| Compound | Symmetry | System | Theory | Remark | Result |
|---|---|---|---|---|---|
| bare Mo(110) | - | band of the bend of CH bonded to two C and Ru (mixed with the bend of CH bonded to two C and two Mo; the 6th highest in wavenumber of 6 such; 4 modes per cell) at the reacting site after the step RuCp2 → Ru(C5H5)* + C5H5*, 1.1 nm² cell | GGA-PBEsol | not checked against measurements; the product may have lower forms | out-of-plane IR intensity per cell 48 km/mol |
| indium zinc oxide (amorphous, 1 In per 2 Zn) | - | interstitial H (charge +1) | r²SCAN | not checked against measurements; a learned potential made the glass; with the core hole its sign may differ; some sites aren't minima in HSE06; some sites include a lasting rearrangement of the glass | spread (1σ) of the initial-state O 1s BE shift among 27 sites, each the average over O within 4 Å of the defect not in hydroxyls, relative to the same atoms in the defect-free structure 0.08 eV |
| O vacancy near the amorphous HfO₂/amorphous SiO₂ interface (model 2) | - | 1.2 Å into the amorphous SiO2 from interface 1, total charge 0, reaction: Si-Si + H2O → Si-OH + H-Si | r²SCAN | one path at one site in one model; only H's modes are counted; not checked against measurements | zero-point energy contribution to the forward reaction barrier for hydrogen (¹H) -0.147 eV; ZPE(TS) − ZPE(initial state), D isotope -0.104 eV; zero-point energy correction to the reverse barrier for hydrogen -0.084 eV; ZPVE correction to the reverse reaction barrier with D -0.060 eV; reaction ZPE change, products minus reactants, with ¹H -0.062 eV; ZPE correction to the reaction energy (D) -0.044 eV |
| ordered Hf₀.₅Zr₀.₅O₂ | Pc | defect pair of C on the O site and H in an interstitial position, O position, neighbour shell 2 Hf + 2 Zr averaging 2.19 Å, spin moment 1 μB at q = 0, 0 μB at q = -1, metastable at q = 0 | r²SCAN | one charge is never the lowest (negative U); such energies were too low in their lab check | photon energy of vertical emission on electron capture at charge 0, if radiative 1.66 eV; vertical optical transition energy for electron ionization at q = -1 3.63 eV |
| gas-phase abstraction WH2Cp2 + Br → WHCp2 + HBr | - | - | transition-state theory with Eckart tunneling on ωB97M-V//ωB97X-D3(BJ) | not checked against measurements; in ωB97M-V at 300 °C it's limited by collisions, so only an upper bound; overstated, as the saddle lies below the reactants; strong spin-orbit coupling is left out | log10 of the bimolecular rate constant in cm³/(molecule·s) at 100 °C (high-pressure limit) -9.6; log10 of the bimolecular rate constant in cm³/(molecule·s) at 200 °C (high-pressure limit) -9.5; log10 of the bimolecular rate constant in cm³/(molecule·s) at 300 °C (high-pressure limit) -9.5; log10 of the bimolecular rate constant in cm³/(molecule·s) at 400 °C (high-pressure limit) -9.4 |
| α-cristobalite SiO₂(101) with a single-silanol surface concentration of 4.9 × 10¹⁴ cm⁻² | - | reaction O-B(OiPr)2* + H2O → O-B(OH)(OiPr)* + iPrOH (co-reactant's ligand exchange; following O-H* + B(OiPr)3 → O-B(OiPr)2* + iPrOH; the grafted B is bonded to one O of the surface), simulation cell of area 1.63 nm² | r²SCAN+rVV10 | - | new B-O bond length in the product 1.38 Å; new H-O bond length in the product 0.97 Å |
| the reaction CH3C(C)NH* → CH3CNH* + C* on Pt(111) | - | - | harmonic transition-state theory on rev-vdW-DF2 | this method missed its lab check on barriers | 200 °C forward rate constant, log10(k/s⁻¹) 3.0; 300 °C forward rate constant, log10(k/s⁻¹) 4.7; 400 °C forward rate constant, log10(k/s⁻¹) 5.9; base-10 logarithm of the per-site reverse rate constant in s⁻¹ at 300 °C and unit coverages 3.1 |
| amorphous Ga-Zn oxide (Ga:Zn = 5:1) | - | O atom (neighbours Ga at 1.87 Å (which has 5 O), Zn at 1.90 Å (3 O), Ga at 1.92 Å (6 O)), defect-free, quenched sample 4, 1 eV broadening, energy scale calibrated to ZnO's measured peak | LAK with a full core hole on r²SCAN geometries | such values missed their lab check; a learned potential made the glass | O K-edge absorption threshold (taken at a cross-section of 0.25 Mb) 532.61 eV; center of gravity of the O K-edge absorption from 528 to 548 eV 539.00 eV; E_peak (O K-edge XAS, peak 1 of 3) 535.0 eV; absorption peak position E_peak at the O K edge (peak 2 of 3) 538.1 eV; O K-edge XAS peak energy E_peak (3rd of 3) 540.5 eV |
| amorphous mixed oxide of indium, gallium and zinc in the atomic proportions 1:3:6 | - | Zn atom (bonded to 4 O; 3.47 Å from the defect) at an O vacancy holding one H (charge +1; as H on metal; the missing O was bonded to 1 Ga and 3 Zn; nearest metals Zn at 1.7 Å, Zn at 2.1 Å, Ga at 2.7 Å, Zn at 2.7 Å and Ga at 3.5 Å) | LAK on r²SCAN geometries | such values missed their lab check; a learned potential made the glass | ⁶⁷Zn C_Q 18.8 MHz |
| clean Y₂O₃(111), bixbyite (D5_3) structure | - | reaction YCl3(THF)* + THF(g) → YCl3(THF)2* at a top Y atom (originally bonded to 5 O), cell area 1.94 nm² | r²SCAN+rVV10 | not checked against measurements; a state may be metastable | reaction energy of ligand uptake -0.59 eV |
| amorphous SiO2 between TaN(001) electrodes with 4.0 more O per nm² | - | Ta atom (bonded to 1 O at 2.04 Å and 5 N at 2.07 to 2.31 Å; bonded to the added O; 2.1 Å into the electrode from the electrode's outer plane) at interstitial O (3.3 Å into the electrode from the electrode's outer plane) in a stack | PBEsol ΔSCF on r²SCAN geometries | atoms' shifts narrowly missed their lab check; one small model of the interface; includes a wider rearrangement of the stack | change in the same atom's Ta 4f binding energy on introducing the defect 0.35 eV; initial-state contribution to the Ta 4f core-level shift relative to the same atom without the defect 0.24 eV; final-state component of the Ta 4f CLS vs. the same atom in the defect-free cell 0.11 eV |
| bare wurtzite ZnO(10-10) | - | ordered monolayer of the phosphonic acid C2H7O3P (R-PO(OH)2 → RPO3H* + H*, R = ethyl, H* on a surface anion), 3.98 molecules per nm², 2 per cell | rev-vdW-DF2 | this kind of calculation missed its lab check; such changes were mostly too negative; a proton has passed between the heads, so the equation gives their average form | Φ_coated − Φ_uncoated (step in E_vac at zero band bending) -0.25 eV |